## wurtzite ZnSe (space group P63mc), +1.5% biaxial strain in the (0001) plane, other dimensions held
rSCAN results
ΔE vs. the undeformed cell: 4.133 meV/atom
average in-plane normal stress (+ tensile, − compressive): 2.237 GPa

## tetragonal perovskite TiBaO3, under uniaxial strain of -0.5% in the [001] direction
rigid-ion Morse (force field) results
remark: doubtful
ΔE vs. the undeformed cell: 0.130 meV/atom
σ (uniaxial, tension positive): -0.667 GPa

## ordered Si0.5Ge0.5O2 (space group Cmmm, No. 65), under uniaxial strain of +1.5% in the [001] direction
PET-OMAD-S (machine-learned potential) results
ΔE vs. the undeformed cell: 2.847 meV/atom
σ (uniaxial, tension positive): 6.939 GPa

## B2NAs (space group P-4m2), -1.5% uniaxial strain along [001], other dimensions held
DFT (PBE) results
ΔE vs. the undeformed cell: 3.059 meV/atom
σ (uniaxial, tension positive): -6.592 GPa

## tin platinum selenide SnPtSe4, freestanding sheet, +2.4% in-plane uniaxial strain perpendicular to the shortest lattice vector
PET-OMAD-S+D3(BJ) (machine-learned potential) results
ΔE vs. the undeformed cell: 4.189 meV/atom
uniaxial membrane stress (negative in compression): 1.423 N/m

## ordered Sn0.2Ge0.8Te (space group Cm, No. 8), under uniaxial strain of +1.2% in the [100] direction
DFT (LDA) results
ΔE vs. the undeformed cell: 0.607 meV/atom
σ (uniaxial, tension positive): 0.581 GPa

## ordered Hf0.2Ti0.8N (space group R-3m, No. 166), (0001) biaxial strain, ε∥ = +2%, ε⊥ = 0
GFN1-xTB (tight binding) results
ΔE vs. the undeformed cell: 13.48 meV/atom
average in-plane normal stress (+ tensile, − compressive): 9.379 GPa

## intermetallic FeCoNi (space group Amm2, No. 38), (001) plane strained biaxially by +3%
MACE-MPA-0 (machine-learned potential) results
ΔE vs. the undeformed cell: 18.21 meV/atom
average in-plane normal stress (+ tensile, − compressive): 8.013 GPa

## WMoS2Se2, sheet, +1.5% biaxial strain in its plane
DFT (PBE) results
ΔE vs. the undeformed cell: 5.901 meV/atom
mean normal membrane stress (tension positive): 2.152 N/m

## platinum sulfide PtS2 (space group P-3m1, No. 164), under uniaxial strain of +2% in the [1-100] direction
optB88-vdW results
ΔE vs. the undeformed cell: 3.692 meV/atom
σ (uniaxial, tension positive): 3.203 GPa

## intermetallic Hf5CuSn3 (space group P63/mcm, No. 193), (0001) plane strained biaxially by +2%
SevenNet-0 (machine-learned potential) results
ΔE vs. the undeformed cell: 9.482 meV/atom
average in-plane normal stress (+ tensile, − compressive): 3.633 GPa

## B2NP (space group P3m1), +1% uniaxial strain along [0001]
DFT (r2SCAN) results
ΔE vs. the undeformed cell: 1.741 meV/atom
σ (uniaxial, tension positive): 6.489 GPa

## CdZn4S5 (space group R3m), +0.75% uniaxial strain along [0001]
Stillinger-Weber (force field) results
ΔE vs. the undeformed cell: 0.307 meV/atom
σ (uniaxial, tension positive): 0.636 GPa

## iron cobalt indium silicide Fe2Co4InSi (space group R-3m, No. 166), (0001) plane strained biaxially by +1%
MACE-MPA-0 (machine-learned potential) results
ΔE vs. the undeformed cell: 2.782 meV/atom
average in-plane normal stress (+ tensile, − compressive): 3.623 GPa

## Sb2STe2 (space group R3m, No. 160), (0001) biaxial strain, ε∥ = +2.25%, ε⊥ = 0
SevenNet-0+D3(BJ) (machine-learned potential) results
ΔE vs. the undeformed cell: 7.523 meV/atom
average in-plane normal stress (+ tensile, − compressive): 1.753 GPa

## K2PtBr4 (space group P4/mmm), +1.6% biaxial strain in the (001) plane
PET-OMat-S (machine-learned potential) results
ΔE vs. the undeformed cell: 1.314 meV/atom
average in-plane normal stress (+ tensile, − compressive): 0.348 GPa

## Li6CS (space group P-6m2, No. 187), (0001) plane strained biaxially by -1.5%
MACE-MPA-0 (machine-learned potential) results
ΔE vs. the undeformed cell: 2.151 meV/atom
average in-plane normal stress (+ tensile, − compressive): -1.973 GPa

## Sn2GeSi3N8 (space group Pm, No. 6), (001) biaxial strain, ε∥ = +3.6%, ε⊥ = 0
SevenNet-l3i5 (machine-learned potential) results
ΔE vs. the undeformed cell: 34.40 meV/atom
average in-plane normal stress (+ tensile, − compressive): 11.24 GPa

## Ta2Mo2Co11Ni (space group Amm2), -2.25% biaxial strain in the (001) plane
MACE-MPA-0 (machine-learned potential) results
ΔE vs. the undeformed cell: 16.42 meV/atom
average in-plane normal stress (+ tensile, − compressive): -10.08 GPa

## scandium indium oxide ScInO3 (space group R32, No. 155), (0001) plane strained biaxially by -1.5%
RPBE results
ΔE vs. the undeformed cell: 5.575 meV/atom
average in-plane normal stress (+ tensile, − compressive): -4.597 GPa

## intermetallic Ag4CuNiSn2 (space group Pm, No. 6), (001) biaxial strain, ε∥ = -3.6%, ε⊥ = 0
MACE-MPA-0 (machine-learned potential) results
ΔE vs. the undeformed cell: 31.08 meV/atom
average in-plane normal stress (+ tensile, − compressive): -8.840 GPa

## hafnium zirconium titanium selenide HfZr2TiSe8 (space group P2/m, No. 10), (100) plane strained biaxially by +1%
r2SCAN+D3(BJ) results
ΔE vs. the undeformed cell: 2.025 meV/atom
average in-plane normal stress (+ tensile, − compressive): 1.384 GPa

## ordered HgS0.5Te0.5 (space group P-4m2, No. 115), (001) plane strained biaxially by +0.5%
DFT (PBE) results
ΔE vs. the undeformed cell: 0.176 meV/atom
average in-plane normal stress (+ tensile, − compressive): 0.191 GPa

## gallium aluminum nitride GaAl2N3 (space group Immm, No. 71), +1.6% strain along [100], no Poisson relaxation
DFT (PBEsol) results
ΔE vs. the undeformed cell: 3.680 meV/atom
σ (uniaxial, tension positive): 8.566 GPa